Relaxed structures from a DFT study of a Ge dangling bond (backed by three O) near the interface of GeO2 on Ge(111)

They can include metastable forms and reference structures, such as a clean host or a free molecule. Learned potentials proposed many of the starting structures, and made any amorphous part.

A periodic cell (Ge238H7O128, net moment 1 μB), relaxed in HSE06:
373
Lattice="10.0349 10.4286 0 -14.0489 10.4286 0 0.332 0.7601 27.855" pbc="T T T"
Ge -9.852 10.627 0.805
Ge 2.191 10.63 0.804
Ge -7.866 14.105 0.823
Ge 4.176 14.104 0.822
Ge -7.941 7.211 0.876
Ge 4.101 7.211 0.875
Ge -0.131 0.288 0.995
Ge 2.094 3.613 0.951
Ge -0.019 7.138 0.971
Ge -2.134 10.717 0.997
Ge 0.086 14.044 0.956
Ge -2.023 17.573 0.991
Ge -1.945 3.74 1.125
Ge -3.951 14.169 1.139
Ge -3.872 7.26 1.219
Ge -5.915 10.655 1.183
Ge 6.124 10.652 1.185
Ge -5.879 17.69 1.223
Ge 0.028 9.545 1.479
Ge -12.016 9.55 1.491
Ge -5.944 6.021 1.627
Ge 2.092 6.013 1.601
Ge -9.889 12.946 1.643
Ge 2.152 12.948 1.645
Ge 0.087 16.443 1.609
Ge -7.951 16.451 1.628
Ge 0.072 2.568 1.834
Ge -7.953 9.461 1.804
Ge 4.087 9.46 1.806
Ge -1.934 12.996 1.839
Ge -5.95 12.996 1.865
Ge 6.094 12.995 1.861
Ge -1.932 6.02 1.986
Ge -3.939 16.451 1.995
Ge -3.956 9.52 2.06
Ge 8.085 9.521 2.063
Ge -5.94 6.01 4.124
Ge 2.081 6.017 4.096
Ge -11.968 9.527 4.059
Ge 0.074 9.524 4.052
Ge -9.922 12.961 4.132
Ge 2.12 12.961 4.133
Ge -7.947 16.44 4.125
Ge 0.075 16.446 4.102
Ge -7.944 9.498 4.246
Ge 4.096 9.497 4.247
Ge 0.092 2.556 4.269
Ge -5.952 13.007 4.299
Ge -1.914 12.984 4.273
Ge 6.091 13.006 4.295
Ge -1.92 6.015 4.393
Ge -3.931 9.508 4.447
Ge 8.111 9.508 4.449
Ge -3.928 16.444 4.4
Ge 4.089 4.863 4.945
Ge 2.083 15.291 4.947
Ge -9.982 8.338 4.968
Ge 2.059 8.337 4.966
Ge -11.932 11.813 4.997
Ge 0.11 11.81 4.995
Ge -3.977 4.892 5.102
Ge 0.129 4.87 5.07
Ge -5.964 8.297 5.072
Ge 6.078 8.297 5.073
Ge -1.874 8.364 5.099
Ge -7.95 11.82 5.053
Ge 4.093 11.821 5.051
Ge -3.932 11.861 5.107
Ge 8.11 11.862 5.106
Ge -5.985 15.321 5.105
Ge -1.877 15.298 5.073
Ge -3.881 18.794 5.103
Ge 4.083 4.861 7.413
Ge 2.077 15.289 7.415
Ge -3.973 4.89 7.548
Ge 0.12 4.861 7.511
Ge -9.97 8.335 7.455
Ge -5.963 8.312 7.52
Ge 2.071 8.335 7.454
Ge 6.079 8.313 7.521
Ge -11.941 11.816 7.476
Ge -7.943 11.831 7.498
Ge 0.101 11.815 7.474
Ge 4.1 11.832 7.498
Ge -3.933 11.855 7.535
Ge 8.109 11.856 7.534
Ge -1.886 15.289 7.514
Ge -1.903 8.352 7.558
Ge -5.981 15.319 7.551
Ge -3.91 18.781 7.561
Ge 0.083 0.261 8.318
Ge 2.126 3.705 8.329
Ge -1.928 3.758 8.299
Ge -7.976 7.151 8.302
Ge 0.101 7.166 8.333
Ge 4.066 7.151 8.301
Ge -9.936 10.66 8.283
Ge -5.934 10.65 8.286
Ge -1.923 10.688 8.316
Ge 2.107 10.659 8.282
Ge 6.109 10.651 8.286
Ge 0.119 14.132 8.329
Ge 4.046 14.15 8.325
Ge -7.998 14.15 8.324
Ge -3.935 14.186 8.299
Ge -1.906 17.595 8.334
Ge -3.944 7.204 8.374
Ge -5.952 17.633 8.376
Ge -1.939 3.769 10.734
Ge -9.91 10.664 10.732
Ge -5.92 10.654 10.731
Ge 2.131 10.664 10.73
Ge 6.122 10.655 10.731
Ge -3.947 14.197 10.734
Ge 2.136 3.72 10.805
Ge -7.965 7.138 10.769
Ge 4.076 7.138 10.768
Ge 0.097 7.153 10.776
Ge -1.929 10.699 10.764
Ge 10.112 10.7 10.766
Ge -8.017 14.146 10.783
Ge 0.129 14.147 10.805
Ge 4.025 14.145 10.783
Ge -1.91 17.581 10.776
Ge -3.968 7.198 10.852
Ge -5.976 17.628 10.854
Ge -11.935 9.507 11.429
Ge 0.107 9.507 11.428
Ge -5.968 13.002 11.438
Ge 6.075 13.002 11.44
Ge 0.077 2.623 11.522
Ge -7.912 9.463 11.516
Ge 4.131 9.464 11.512
Ge -1.931 13.05 11.521
Ge -1.933 6.063 11.632
Ge -3.923 9.537 11.643
Ge 8.119 9.538 11.647
Ge -3.94 16.492 11.63
Ge -5.987 6.007 11.698
Ge 2.09 6.03 11.703
Ge -9.958 12.927 11.713
Ge 2.084 12.927 11.714
Ge -7.995 16.435 11.699
Ge 0.083 16.457 11.703
Ge -11.939 9.482 13.821
Ge 0.103 9.483 13.821
Ge -5.974 13.03 13.84
Ge 6.069 13.031 13.842
Ge 4.176 9.441 13.945
Ge 0.074 2.657 13.952
Ge -7.867 9.44 13.95
Ge -1.935 13.085 13.952
Ge -1.977 6.046 14.093
Ge -3.914 9.55 14.128
Ge 8.127 9.552 14.133
Ge -3.985 16.475 14.091
Ge -6.023 5.941 14.206
Ge 2.033 6.073 14.207
Ge -9.975 12.857 14.237
Ge 2.067 12.857 14.238
Ge -8.03 16.369 14.207
Ge 0.025 16.5 14.207
Ge -12.126 11.718 14.734
Ge -7.815 11.723 14.748
Ge -0.085 11.719 14.733
Ge 4.228 11.722 14.748
Ge -3.97 11.963 14.665
Ge 8.074 11.966 14.668
Ge -3.951 4.824 14.816
Ge -1.842 8.402 14.769
Ge -9.935 8.491 14.785
Ge 2.109 8.493 14.784
Ge -5.958 15.251 14.813
Ge -3.849 18.831 14.769
Ge -5.881 8.297 14.892
Ge 6.158 8.298 14.892
Ge 3.946 4.739 15.036
Ge 0.001 4.914 14.953
Ge 1.94 15.168 15.034
Ge -2.008 15.343 14.95
H -3.802 4.657 16.323
O -7.19 11.218 16.346
O 4.857 11.215 16.344
O -4.113 12.561 16.342
O 7.939 12.57 16.344
H -5.807 15.083 16.32
O -12.773 11.487 16.39
O -0.734 11.487 16.389
O -1.419 8.592 16.506
O -9.944 9.048 16.501
O 2.115 9.057 16.498
O -3.424 19.02 16.507
O -5.607 8.287 16.669
O 6.417 8.289 16.671
O 3.73 4.319 16.756
O 1.733 14.76 16.758
O -8.048 7.192 17.312
O 3.98 7.171 17.319
Ge -1.291 10.119 17.331
Ge -3.297 20.547 17.331
Ge 0.214 5.295 17.394
O 1.272 6.68 17.423
Ge -1.79 15.717 17.391
O -0.702 17.078 17.427
O -5.769 5.621 17.711
O -7.779 16.045 17.699
Ge -6.396 7.247 17.825
Ge 5.636 7.239 17.823
Ge -9.592 7.881 17.757
Ge 2.445 7.886 17.756
O -2.913 10.458 17.894
O 9.13 10.46 17.892
Ge -3.871 11.913 17.925
Ge 8.176 11.918 17.927
Ge -7.057 11.707 17.996
Ge 4.989 11.709 17.992
O 4.314 13.313 18.042
O -7.732 13.31 18.055
Ge 2.918 3.872 18.213
O 1.192 4.057 18.18
Ge 0.91 14.299 18.205
O -0.818 14.46 18.157
O -1.162 5.83 18.327
O -3.155 16.27 18.331
O -10.846 12.61 18.516
O 1.209 12.61 18.506
O -12.172 10.001 18.626
O -0.128 10.004 18.624
O -5.438 11.626 18.622
O 6.607 11.632 18.62
O -0.991 2.705 18.821
O -3.005 13.134 18.812
Ge -7.234 14.797 18.787
Ge 4.803 14.794 18.793
O -3.503 4.413 18.915
O -7.96 10.545 18.892
O 4.09 10.551 18.895
O -5.505 14.849 18.891
O -3.462 7.22 19.305
O -5.466 17.654 19.302
Ge -2.503 5.758 19.41
O -9.583 8.394 19.412
O 2.462 8.4 19.41
Ge -4.507 16.191 19.4
O 3.548 4.849 19.527
O -6.213 7.794 19.462
O 5.826 7.778 19.462
Ge -11.587 11.389 19.522
Ge 0.46 11.394 19.514
O 1.525 15.277 19.526
Ge -8.946 9.859 20.124
Ge 3.099 9.864 20.123
Ge 7.354 7.948 20.308
Ge -4.686 7.95 20.314
Ge -0.269 2.538 20.402
O -4.382 9.651 20.391
O 7.64 9.653 20.383
Ge -2.272 12.975 20.388
O -7.865 14.829 20.413
O 4.159 14.808 20.413
O 1.122 1.507 20.47
O -0.876 11.951 20.46
O -10.295 10.866 20.559
O 1.749 10.871 20.556
Ge -9.52 15.033 20.937
Ge 2.505 15.026 20.934
O 0.288 4.049 21.049
O -1.734 14.487 21.031
O -2.064 5.595 21.078
O -4.09 16.01 21.068
O -3.582 12.322 21.336
O 8.451 12.318 21.343
O -8.015 9.581 21.553
O 4.027 9.582 21.552
O 0.485 6.783 21.673
Ge -4.149 10.73 21.728
Ge 7.877 10.725 21.724
O -1.567 17.173 21.707
Ge -0.544 5.34 21.92
O 4.547 6.02 21.939
O -4.817 7.127 21.853
O -10.065 13.677 21.887
O 1.949 13.678 21.889
Ge -2.586 15.74 21.91
O 2.535 16.444 21.933
O -6.82 17.561 21.852
O 0.24 9.543 22.609
O -2.832 9.983 22.599
O 9.19 9.967 22.591
O -5.632 10.862 22.616
O 6.395 10.865 22.614
O -1.782 19.954 22.595
Ge -6.159 6.643 22.858
Ge 5.889 6.651 22.86
Ge 0.828 7.93 22.928
Ge -1.2 18.341 22.928
Ge -8.153 9.024 23.197
Ge 3.902 9.04 23.201
O -9.544 7.978 23.293
O 2.511 7.996 23.322
H -2.861 15.374 23.345
O -11.965 12.258 23.387
O 0.059 12.267 23.414
H -5.462 11.123 23.53
H 6.568 11.127 23.527
Ge -10.659 13.403 23.494
Ge 1.369 13.412 23.502
O -6.791 8.047 23.665
O 5.264 8.06 23.665
Ge -12.009 10.613 23.95
O -5.678 5.423 24.047
Ge 0.035 10.62 23.97
O -7.677 15.86 24.049
O 2.772 4.448 24.197
O 0.753 14.887 24.203
O -0.107 7.431 24.32
Ge -2.884 9.79 24.307
O -2.116 17.891 24.349
Ge -4.896 20.217 24.301
O -8.086 10.319 24.369
O 3.965 10.34 24.369
O -3.292 8.132 24.559
O -9.416 12.812 24.58
O 2.62 12.824 24.581
O -5.286 18.557 24.563
O -1.353 10.275 24.935
O -3.368 20.728 24.915
O -4.073 10.879 24.971
O 7.959 10.867 24.971
O -10.764 10.333 25.139
O 1.285 10.344 25.155
Ge -9.269 11.208 25.286
Ge 2.78 11.223 25.289
O -2.099 3.09 25.758
Ge 2.918 5.062 25.816
Ge -5.88 5.476 25.791
Ge 0.406 6.75 25.821
O -4.087 13.53 25.761
Ge 0.907 15.5 25.823
Ge -7.884 15.909 25.793
Ge -1.596 17.201 25.841
O -0.161 5.104 25.89
O -2.842 5.765 25.895
O 2.131 6.609 25.942
O -2.164 15.555 25.916
O -4.848 16.194 25.906
O 0.13 17.052 25.951
Ge -3.562 7.329 26.059
Ge -5.566 17.761 26.065
O 4.512 5.528 26.284
O -5.26 7.023 26.316
O 2.504 15.952 26.289
O -7.265 17.457 26.319
Ge -3.939 11.905 26.372
Ge 8.095 11.895 26.371
Ge -1.71 4.597 26.559
Ge -3.713 15.035 26.577
O -7.232 14.701 26.893
O 4.81 14.698 26.892
O 2.354 3.972 27.049
O -8.904 11.344 26.968
O 3.149 11.361 26.971
O -0.159 7.759 27.103
O 0.34 14.409 27.053
O -2.158 18.211 27.122
O -0.402 1.312 27.184
H -7.625 8.123 27.214
H 4.419 8.126 27.213
O -2.402 11.744 27.184
O -5.35 11.436 27.273
O 6.687 11.421 27.275
O -3.112 8.373 27.361
O -5.116 18.803 27.367

A periodic cell (Ge238H7O128, charge -1), relaxed in HSE06:
373
Lattice="10.0349 10.4286 0 -14.0489 10.4286 0 0.332 0.7601 27.855" pbc="T T T"
Ge -9.852 10.634 0.799
Ge 2.2 10.636 0.8
Ge -7.866 14.109 0.82
Ge 4.18 14.113 0.823
Ge 2.09 3.623 0.95
Ge -7.936 7.217 0.876
Ge 4.104 7.217 0.877
Ge -0.126 0.297 0.996
Ge -0.009 7.151 0.991
Ge -2.134 10.723 0.994
Ge 0.091 14.049 0.951
Ge -2.02 17.576 0.99
Ge -1.939 3.751 1.11
Ge -3.954 14.176 1.136
Ge -3.863 7.266 1.223
Ge -5.912 10.659 1.181
Ge 6.132 10.667 1.181
Ge -5.878 17.696 1.217
Ge -12.014 9.555 1.489
Ge 0.034 9.557 1.486
Ge -5.938 6.03 1.626
Ge 2.097 6.02 1.609
Ge -9.892 12.953 1.637
Ge 2.157 12.952 1.644
Ge 0.091 16.447 1.607
Ge -7.948 16.455 1.626
Ge 0.07 2.578 1.836
Ge -7.952 9.469 1.801
Ge 4.095 9.468 1.804
Ge -1.933 13.003 1.833
Ge -5.95 13 1.865
Ge 6.103 13.009 1.859
Ge -1.924 6.023 1.991
Ge -3.938 16.457 1.992
Ge -3.952 9.525 2.061
Ge 8.088 9.527 2.058
Ge -5.938 6.015 4.123
Ge 2.085 6.021 4.101
Ge -11.966 9.53 4.057
Ge 0.077 9.533 4.056
Ge -9.921 12.964 4.128
Ge 2.122 12.964 4.132
Ge -7.946 16.443 4.124
Ge 0.078 16.449 4.1
Ge -7.943 9.502 4.243
Ge 4.101 9.502 4.245
Ge 0.093 2.56 4.269
Ge -5.95 13.01 4.298
Ge -1.912 12.989 4.268
Ge 6.095 13.013 4.293
Ge -1.919 6.019 4.396
Ge -3.929 9.512 4.448
Ge 8.112 9.511 4.445
Ge -3.927 16.448 4.397
Ge 4.091 4.866 4.947
Ge 2.086 15.295 4.947
Ge -9.98 8.341 4.967
Ge 2.062 8.342 4.967
Ge -11.931 11.817 4.996
Ge 0.112 11.817 4.999
Ge -3.975 4.897 5.105
Ge 0.131 4.873 5.072
Ge -5.962 8.301 5.072
Ge 6.08 8.3 5.073
Ge -1.871 8.369 5.101
Ge -7.95 11.824 5.051
Ge 4.097 11.825 5.051
Ge -3.93 11.866 5.106
Ge 8.111 11.865 5.107
Ge -5.983 15.324 5.104
Ge -1.876 15.302 5.071
Ge -3.88 18.798 5.102
Ge 4.084 4.862 7.415
Ge 2.078 15.291 7.415
Ge 0.121 4.862 7.513
Ge -9.968 8.336 7.454
Ge -5.962 8.314 7.52
Ge 2.074 8.337 7.454
Ge 6.08 8.313 7.521
Ge -11.94 11.818 7.475
Ge -7.942 11.833 7.497
Ge 0.102 11.818 7.478
Ge 4.101 11.833 7.497
Ge -3.931 11.857 7.534
Ge 8.109 11.857 7.534
Ge -1.886 15.29 7.512
Ge -3.973 4.892 7.551
Ge -1.901 8.354 7.559
Ge -5.98 15.32 7.55
Ge -3.909 18.783 7.56
Ge 0.084 0.262 8.319
Ge 2.127 3.706 8.332
Ge -1.927 3.758 8.3
Ge -7.974 7.152 8.303
Ge 0.102 7.167 8.335
Ge 4.067 7.152 8.304
Ge -9.935 10.66 8.283
Ge -5.932 10.652 8.286
Ge -1.923 10.69 8.32
Ge 2.109 10.661 8.283
Ge 6.109 10.651 8.289
Ge 0.12 14.135 8.331
Ge -7.996 14.151 8.326
Ge -3.934 14.187 8.301
Ge 4.046 14.151 8.326
Ge -1.906 17.596 8.333
Ge -3.944 7.206 8.377
Ge -5.951 17.633 8.377
Ge -1.94 3.767 10.735
Ge -9.91 10.662 10.73
Ge -5.918 10.653 10.731
Ge 2.133 10.662 10.731
Ge 6.122 10.652 10.733
Ge -3.947 14.195 10.736
Ge 2.134 3.718 10.808
Ge -7.964 7.136 10.77
Ge 0.099 7.149 10.778
Ge 4.075 7.136 10.771
Ge -1.929 10.698 10.768
Ge 10.113 10.699 10.767
Ge -8.018 14.144 10.784
Ge 0.129 14.147 10.807
Ge 4.024 14.144 10.783
Ge -1.91 17.58 10.775
Ge -3.967 7.197 10.854
Ge -5.975 17.625 10.854
Ge -11.934 9.505 11.428
Ge 0.108 9.505 11.428
Ge -5.969 13 11.441
Ge 6.073 13.001 11.44
Ge 0.074 2.62 11.527
Ge -7.91 9.463 11.514
Ge 4.131 9.461 11.52
Ge -1.931 13.049 11.525
Ge -1.932 6.06 11.634
Ge -3.923 9.534 11.65
Ge 8.119 9.535 11.648
Ge -3.939 16.489 11.633
Ge -5.987 6.005 11.702
Ge 2.09 6.026 11.712
Ge -9.959 12.925 11.714
Ge 2.084 12.925 11.716
Ge -7.995 16.433 11.701
Ge 0.083 16.457 11.704
Ge -11.938 9.48 13.819
Ge 0.103 9.476 13.819
Ge -5.976 13.026 13.843
Ge 6.068 13.027 13.84
Ge -7.864 9.436 13.947
Ge 0.068 2.659 13.957
Ge 4.172 9.436 13.954
Ge -1.935 13.082 13.955
Ge -1.972 6.035 14.094
Ge -3.916 9.544 14.136
Ge 8.126 9.547 14.132
Ge -3.983 16.471 14.094
Ge -6.019 5.933 14.21
Ge 2.022 6.061 14.218
Ge -9.977 12.853 14.237
Ge 2.066 12.852 14.24
Ge -8.033 16.364 14.208
Ge 0.025 16.498 14.208
Ge -12.13 11.716 14.729
Ge -0.086 11.712 14.734
Ge -3.971 11.958 14.666
Ge 8.07 11.958 14.669
Ge -3.948 4.817 14.819
Ge -1.842 8.392 14.766
Ge -9.932 8.49 14.783
Ge 2.104 8.481 14.788
Ge -7.817 11.717 14.752
Ge 4.228 11.719 14.752
Ge -5.959 15.249 14.813
Ge -3.848 18.827 14.768
Ge -5.885 8.289 14.9
Ge 6.159 8.292 14.894
Ge 3.944 4.734 15.04
Ge -0.006 4.906 14.979
Ge 1.939 15.165 15.033
Ge -2.006 15.339 14.959
H -3.794 4.653 16.326
O -7.193 11.21 16.348
O 4.846 11.217 16.347
O 7.901 12.548 16.338
O -4.124 12.559 16.34
H -5.808 15.081 16.32
O -12.771 11.48 16.382
O -0.742 11.48 16.384
O -1.406 8.586 16.497
O 2.096 9.04 16.5
O -9.912 9.056 16.493
O -3.413 19.015 16.498
O -5.63 8.276 16.674
O 6.431 8.277 16.669
O 1.706 14.747 16.747
O 3.762 4.298 16.757
O -8.06 7.165 17.33
O 3.989 7.183 17.3
Ge -1.295 10.11 17.328
Ge -3.301 20.543 17.329
Ge 0.203 5.281 17.422
O 1.309 6.634 17.394
Ge -1.79 15.726 17.399
O -0.745 17.121 17.405
O -5.794 5.59 17.69
O -7.775 16.041 17.702
Ge -6.4 7.219 17.835
Ge 5.638 7.236 17.824
Ge -9.594 7.884 17.755
Ge 2.442 7.867 17.756
O 9.112 10.441 17.848
O -2.927 10.443 17.866
Ge -3.875 11.903 17.921
Ge 8.173 11.913 17.928
Ge -7.063 11.701 18
Ge 4.985 11.699 18.003
O -7.734 13.305 18.047
O 1.198 4.011 18.122
O 4.297 13.295 18.076
Ge 2.92 3.859 18.206
Ge 0.916 14.294 18.215
O -0.809 14.496 18.187
O -1.189 5.839 18.284
O -3.174 16.252 18.326
O -10.836 12.602 18.53
O 1.185 12.598 18.488
O -12.164 9.996 18.61
O -0.141 9.999 18.625
O -5.442 11.621 18.621
O 6.605 11.606 18.619
O -0.975 2.696 18.781
O -3.478 4.4 18.835
O -2.987 13.116 18.798
Ge -7.247 14.789 18.794
Ge 4.837 14.788 18.781
O -7.965 10.546 18.902
O 4.09 10.517 18.882
O -5.516 14.829 18.904
O -3.461 7.161 19.303
O -5.486 17.629 19.303
O -9.591 8.393 19.41
O 2.452 8.384 19.405
Ge -4.52 16.175 19.404
O 3.549 4.854 19.505
Ge -2.46 5.703 19.473
O -6.201 7.766 19.468
O 5.818 7.774 19.463
Ge -11.613 11.39 19.529
Ge 0.457 11.384 19.515
O 1.551 15.259 19.532
Ge 3.098 9.844 20.12
Ge -8.964 9.861 20.128
Ge -4.657 7.915 20.305
Ge 7.345 7.94 20.314
O 1.074 1.474 20.443
Ge -0.266 2.605 20.394
O -4.369 9.627 20.366
O 7.664 9.634 20.372
Ge -2.275 12.961 20.387
O -7.888 14.814 20.414
O 4.2 14.838 20.408
O 1.761 10.874 20.539
O -0.871 11.952 20.466
O -10.316 10.858 20.564
Ge -9.547 15.03 20.932
Ge 2.547 15.025 20.934
O 0.268 4.1 20.989
O -1.749 14.477 21.032
O -2.1 5.476 21.111
O -4.099 16.004 21.072
O -3.596 12.303 21.313
O 8.431 12.321 21.28
O -8.033 9.576 21.555
O 4.021 9.564 21.551
O 0.355 6.764 21.688
Ge -4.153 10.704 21.705
Ge 7.892 10.739 21.692
O -1.579 17.166 21.71
O 4.529 6.016 21.932
O -4.815 7.163 21.879
O -10.089 13.675 21.885
O 2.002 13.678 21.897
Ge -2.595 15.732 21.913
O 2.548 16.446 21.93
O -6.839 17.555 21.859
Ge -0.64 5.193 22.227
O 0.252 9.578 22.596
O -2.835 9.979 22.588
O 9.199 9.989 22.583
O -5.637 10.841 22.594
O 6.404 10.834 22.582
O -1.794 19.95 22.601
Ge -6.154 6.654 22.862
Ge 5.862 6.652 22.862
Ge 0.758 7.908 22.868
Ge -1.213 18.337 22.931
Ge -8.167 9.019 23.198
Ge 3.848 9.014 23.198
O -9.558 7.972 23.299
O 2.454 7.999 23.311
H -2.869 15.365 23.348
O -11.985 12.258 23.397
O 0.095 12.278 23.417
H -5.464 11.104 23.507
H 6.552 11.159 23.478
Ge -10.685 13.412 23.493
Ge 1.405 13.414 23.506
O -6.811 8.042 23.68
O 5.221 8.045 23.674
Ge -12.026 10.613 23.953
Ge 0.051 10.62 23.968
O -5.682 5.434 24.057
O -7.697 15.861 24.053
O 2.774 4.46 24.205
O 0.788 14.897 24.201
Ge -2.874 9.809 24.297
Ge -4.914 20.233 24.288
O -0.106 7.61 24.385
O -8.103 10.318 24.369
O 3.941 10.329 24.356
O -2.126 17.875 24.351
O -3.285 8.154 24.567
O -9.434 12.812 24.571
O 2.65 12.837 24.6
O -5.323 18.574 24.554
O -1.365 10.348 24.923
O -3.38 20.708 24.921
O -4.08 10.885 24.963
O 7.956 10.891 24.97
O -10.78 10.333 25.144
O 1.267 10.386 25.2
Ge -9.286 11.212 25.278
Ge 2.783 11.225 25.293
O -2.067 3.114 25.76
Ge 2.9 5.082 25.82
Ge -5.874 5.494 25.798
Ge 0.419 6.826 25.812
O -4.101 13.538 25.76
Ge 0.923 15.506 25.821
Ge -7.901 15.911 25.795
Ge -1.595 17.195 25.843
O -0.134 5.175 25.931
O -2.857 5.776 25.923
O -2.162 15.549 25.931
O -4.839 16.212 25.89
O 2.145 6.641 25.954
O 0.13 17.051 25.953
Ge -3.556 7.35 26.062
Ge -5.579 17.77 26.054
O 4.503 5.509 26.312
O -5.255 7.042 26.324
O 2.511 15.973 26.309
O -7.273 17.454 26.327
Ge -3.944 11.908 26.363
Ge 8.111 11.918 26.366
Ge -1.683 4.631 26.542
Ge -3.723 15.042 26.573
O -7.225 14.709 26.893
O 4.808 14.71 26.897
O -8.913 11.349 26.962
O 3.174 11.358 26.976
O 2.337 3.986 27.053
O -0.136 7.803 27.131
O 0.353 14.413 27.051
O -2.153 18.211 27.122
O -0.389 1.315 27.183
H -7.622 8.131 27.214
H 4.42 8.128 27.215
O -2.412 11.763 27.19
O -5.351 11.438 27.272
O 6.702 11.45 27.275
O -3.108 8.389 27.369
O -5.12 18.805 27.36
